Computed values

Task: estimate the HSE06 result for tantalum incorporated on the hafnium sublattice adjacent to hydrogen in an interstitial position in m-HfO2 (in its lowest form at each charge) (remark: the pair may not be bound; not checked against measurements).
Answer: ΔE^f (q = +2, EF = Ev, hydrostatic, ΔV/V0 = -1.5%) -69 meV, ΔE^f (q = +2, EF = Ev, hydrostatic, ΔV/V0 = +1.5%) 29 meV, formation enthalpy change of the defect in charge state +2 with -2% equibiaxial strain in the (001) plane, Fermi energy at the valence-band edge -192 meV, formation enthalpy change of the defect in charge state +2 with +2% equibiaxial strain in the (001) plane, Fermi energy at the valence-band edge 72 meV, formation energy change ΔE_form at the VBM for defect charge +2 (uniaxial stress ∥ [100], -1% strain) -78 meV and formation energy change ΔE_form at the VBM for defect charge +2 (uniaxial stress ∥ [100], +1% strain) 71 meV